Compound & Space group & Theory & Calculated direct gap Eg,dir with spin-orbit coupling included [eV] \\
\hline
As1 Au1 O4 & Cc, monoclinic & r2SCAN+rVV10 & 2.17 \\
Cs2RbK2CuSb2 & R-3m & r2SCAN+rVV10 & 1.63 \\